AlF$_{2}$(N(CH$_{3}$)$_{2}$) adsorbed on Al-terminated D0₂₃-ZrAl$_{3}$(110) by r2SCAN+rVV10//rev-vdW-DF2 (remark: the same calculation in rev-vdW-DF2 missed its lab check on binding energies) => Gibbs free energy change on adsorption (harmonic) at 200 °C and 10 Pa -1.50 eV, Gibbs free energy change on adsorption (harmonic) at 300 °C and 10 Pa -1.21 eV, Gibbs free energy change on adsorption (harmonic) at 400 °C and 10 Pa -0.93 eV
GaN(0001), with three Cl for every four top Ga atoms, etch step *GaCl2 + *N + HF(g) + H2O(g) → *GaCl2-F + *N-H + H2O(g), where F is shared with Ga (HF splitting its H-F bond over GaCl2 and N, with H2O as the proton's relay), 1.05 nm² cell by HSE06-D3(BJ)//r2SCAN+rVV10 (remark: not checked against measurements; a higher saddle may lie on the way; other bonds change too; the polar slab has an unscreened field; the product isn't quite the equation's; the saddle covers only a later part of the step; the saddle covers only part of the step) => reverse activation energy from the adsorbed products 1.29 eV
hydroxylated α-Al$_{2}$O$_{3}$(1$\bar{1}$02) with terminal and bridging OH densities of 4.1 and 4.1 nm⁻² respectively, ordered monolayer of the aminosilane C12H29NSi (O-H* + R-SiMe2(NMe2) → O-SiMe2R* + HNMe2, R = octyl), packing density 2.05 molecules/nm², 1 per supercell by r2SCAN+rVV10 on rev-vdW-DF2 geometries (remark: not checked against measurements) => monolayer formation energy per molecule from the uncoated substrate and the vapor (negative values favorable) -1.54 eV
diffusion of the pair of substitutional Sn and a vacancy on Si sites along the (131) twin boundary in C54 TiSi2, with a the shortest axis and c the longest by RPBE (remark: not checked against measurements) => energy barrier to migration along [10$\bar{1}$] 1.46 eV, migration barrier in the plane, perpendicular to [10$\bar{1}$] 1.89 eV, lowest-direction migration energy relative to bulk 0.63 eV, migration barrier in the easiest direction minus the bulk's, plus the segregation energy -0.69 eV
Si(110) surface with each topmost Si atom bonded to one H atom, etch step (*Si)Si(OH)3 + H2O(g) + H2O(g) → *SiH + H2O(g) + Si(OH)4(g) (H2O breaking the last Si-Si back bond, with a second H2O as the proton's relay; once the site has reacted with 2 H2O), periodic slab with a lateral area of 1.25 nm² by HSE06-D3(BJ)//r2SCAN+rVV10 with a CCSD(T) cluster correction (remark: not checked against measurements) => combined adsorption energy E$_{ads}$ of both molecules in the pre-reaction complex (negative if favourable) -0.90 eV
reaction Al(CH3)2(Cp)* → Al(CH3)(Cp)* + CH3* on Al-terminated RuAl(100) by r2SCAN+rVV10//rev-vdW-DF2 (remark: the same calculation in rev-vdW-DF2 missed its lab check; an adsorbate's ring lies on the surface, and has nearly left its metal) => energy barrier for the surface reaction from the adsorbed initial state 0.79 eV
gaseous Mo(CO)4(py)⁺, doublet, cation of: tetracarbonyl(pyridine)molybdenum by ωB97X-D3(BJ) => highest spin population of a single coordinated CO from Hirshfeld analysis 0.11, pyridine ligand spin population (Hirshfeld) 0.04
InGaZnO$_{4}$ (indium gallium zinc oxide) in P2/m, Li–Zn complex (Li$_\text{Zn}$–Zn$_\text{Ga}$), Ga and Zn ordered in rows, charge +1, spin 3/2, about C1 symmetry, nucleus: Zn with 4 O at 1.94 to 1.98 Å, 6.26 Å from the atom with the most spin by r2SCAN on HSE06 geometries (remark: the isotropic part lacks core polarization) => a$_{iso}$(⁶⁷Zn) -8.84 MHz, ⁶⁷Zn dipolar hyperfine coupling T (A∥ = a$_{iso}$ + 2T) 1.76 MHz
HCl adsorbed on Si-terminated NiSi$_{2}$(111) precovered with 5.2 Cl per nm², simulation cell of 1.15 nm² in the surface plane by rev-vdW-DF2 => Bader net charge Q$_{ads}$ 0.03 e, work-function difference between the surface with and without the adsorbate -0.07 eV, highest harmonic wavenumber of the adsorbate 2572 1/cm
gas-phase protolysis Ir(acac)(cod) + (CH3)2NNH2 → Ir(CH3N(CH3)NH)(cod) + Hacac, Hacac: acetylacetone (enol), acac: acetylacetonate, cod: 1,5-cyclooctadiene by PW6B95-D3(BJ)//ωB97X-D3(BJ) (remark: the same calculation in ωB97M-V missed its lab check on activation energies; the saddle lies below the separated products) => enthalpy of activation at 298 K (singlet pathway, from separated reactants) 73.9 kJ/mol
SiF$_{3}$-SiH$_{2}$PH$_{2}$ dissolved in water, reactant, before attack at the bond written as a dash by ωB97M-V/SMD//B3LYP-D4 => WBI of the Si–Si bond to the leaving group 0.91, IAO partial charge of the central Si 1.68 e, leaving Si atom charge (IAO) 0.33 e, HOMO energy -9.610 eV, lowest virtual orbital energy ε$_{L}$ (possibly a diffuse state) 0.805 eV
In-Zn-O in the amorphous phase (In:Zn at. ratio 1:1), O atom (bonded to 4 In; 3.99 Å from the defect) at interstitial H (charge +1; as a hydroxyl; nearest metals Zn at 2.2 Å, In at 2.6 Å, In at 2.7 Å, In at 2.7 Å and In at 2.9 Å) by HSE06 on r2SCAN geometries (remark: such values missed their lab check; a learned potential made the glass) => ¹⁷O quadrupolar coupling constant C_Q 3.16 MHz
an O vacancy near the interface of SiO2 on Si3N4 (model 2), 3.2 Å into the amorphous SiO2 from interface 1, at a site bonded to 2 Si by HISS (remark: one site in one model; one charge is only metastable; the same calculation in HSE06 missed its lab check) => E$_{t}$ − E$_{v}$ (+1/0), a-Si$_{3}$N$_{4}$ -0.17 eV
gaseous NHF, name: fluorohydridonitrogen by G0W0@ωB97X-D3(BJ)//ωB97X-D3(BJ) (remark: not checked against measurements) => BE of occupied level 7 (levels counted from the highest, degeneracies grouped) 18.0 eV, BE of occupied level 8 (levels counted from the highest, degeneracies grouped) 19.4 eV, BE of occupied level 9 (levels counted from the highest, degeneracies grouped) 26.0 eV, BE of occupied level 10 (levels counted from the highest, degeneracies grouped) 27.4 eV, BE of occupied level 11 (levels counted from the highest, degeneracies grouped) 39.7 eV
HBr on the clean SrO-terminated tetragonal SrTiO$_{3}$(001) surface, molecular adsorption, coverage 0.83 nm⁻² by rev-vdW-DF2//r2SCAN+rVV10 (remark: not checked against measurements; the real surface's reconstruction is left out; at best metastable, as a reacted form is lower in r2SCAN+rVV10) => energy of adsorption, negative when adsorption is favorable -0.40 eV
rocksalt zirconium(III) nitride, Fe substitutional on Zr by DFT (PBEsol) (remark: not checked against measurements) => formation energy relative to the unstrained crystal at -1.5% hydrostatic volume strain -90 meV, formation energy relative to the unstrained crystal at +1.5% hydrostatic volume strain 78 meV, formation energy relative to the unstrained crystal at -2% biaxial strain in the (001) plane -268 meV, ΔE$_{f}$ at -1% strain under uniaxial stress along [100] -50 meV, ΔE$_{f}$ at +1% strain under uniaxial stress along [100] 24 meV
reaction SiH2I2* → SiH2I* + I* on Si-terminated tetragonal MoSi2(112) precovered with 3.6 (Cp) per nm², simulation cell of 1.65 nm² in the surface plane by harmonic transition-state theory on optB88-vdW//rev-vdW-DF2 (remark: the same calculation in rev-vdW-DF2 missed its lab check on clean surfaces' barriers; the layer rearranges into a higher form than its reference, and a lower one may exist; the search may have missed a lower arrangement of the layer) => log10 of the forward rate constant in s⁻¹ at 200 °C 0.5, log10 of the forward rate constant in s⁻¹ at 300 °C 2.6, log10 of the forward rate constant in s⁻¹ at 400 °C 4.0, 300 °C reverse rate constant per site at unit coverages, log10(k/s⁻¹) 3.5, common logarithm of the reaction probability per surface collision from the gas phase at 300 °C, layer blocking not included -9.6
Os (osmium) in P6$_{3}$/mmc, pure shear stress on the (0001) plane in the [2$\bar{1}$$\bar{1}$0] direction by r2SCAN meta-GGA (remark: past the first instability in r2SCAN) => E$_{strain}$ at shear strain γ = 10.5% 122.5 meV per atom, E$_{strain}$ at shear strain γ = 12.2% 161.2 meV per atom, E$_{strain}$ at shear strain γ = 14% 202.2 meV per atom, E$_{strain}$ at shear strain γ = 15.6% 239.6 meV per atom, E$_{strain}$ at shear strain γ = 17.5% 286.0 meV per atom, E$_{strain}$ at shear strain γ = 21% 363.3 meV per atom
Hf$_{0.5}$Zr$_{0.5}$O$_{2}$:Ba,Ta (3.12 and 6.25 cat%, respectively) in the monoclinic P21/c phase, σ = 0, single SQS configuration, Zr$_{15}$Hf$_{14}$Ta$_{2}$BaO$_{64}$ by DFT (PBEsol) (remark: not checked against measurements) => mean electronic dielectric constant 5.21
reaction HfCpNCl2* → HfCpCl2* + N* on Hf/N-terminated HfN(100) by harmonic transition-state theory on optB88-vdW//rev-vdW-DF2 (remark: the same calculation in rev-vdW-DF2 missed its lab check on barriers; the saddle has no imaginary mode on a rigid slab) => log10 of the forward rate constant in s⁻¹ at 200 °C -8.3, log10 of the forward rate constant in s⁻¹ at 300 °C -4.7, log10 of the forward rate constant in s⁻¹ at 400 °C -2.1, 300 °C reverse rate constant per site at unit coverages, log10(k/s⁻¹) 10.9
WC in P-6m2, cleavage on the (01-12) plane, WC-type structure, with a stepped cut in a cell of 5.79 × 5.82 Å by r2SCAN+rVV10 on r2SCAN geometries (remark: not checked against measurements; r2SCAN probably overstates the clean faces' magnetism) => relaxed work of separation W$_{sep}$ for the lowest-energy structure found with r2SCAN (both surfaces combined) 8.87 J/m²
Ga-on-Si substitution near the Si$_{3}$N$_{4}$/polar Al$_{0.25}$Ga$_{0.75}$N interfaces, 4.0 Å into the amorphous Si3N4 from interface 1, the metal face, (0001), of Al0.25Ga0.75N against Si3N4, at a site bonded to 4 N, Fermi level at the VBM of Al0.25Ga0.75N, against α-Ga and Si by HISS (remark: one site in one model; its rebonding leaves an atom further out short of a bond; a hybrid's energy for a metal is a doubtful reference; not checked against measurements) => E$_{f}$ (q = +1) 2.76 eV
W (wolfram) in Im$\bar{3}$m, Bi_W at a ⟨100⟩-type edge dislocation, b = ⟨100⟩, line direction ⟨011⟩, slip plane (011), defect spacing of 8.9 Å along the line by DFT (PBEsol) => Bi nearest-neighbour distance in bulk 2.81 angstrom, Löwdin charge of Bi in the bulk 0.06 e
α-cristobalite SiO2(101) with 4.9 single silanols per nm², gain peak (mostly the O-H stretch of hydrogen-bonded OH bonded to Si) in the infrared difference spectrum (after less before, reacting groups only, field normal to the surface, 20 cm-1 line width) of the step O-H* + HfCl4 → O-HfCl3* + HCl, 1.6 nm² cell by r2SCAN+rVV10 (remark: not checked against measurements; the product may have lower forms) => per-cell gain in infrared absorption intensity, given as that of one equally tall line 110 km/mol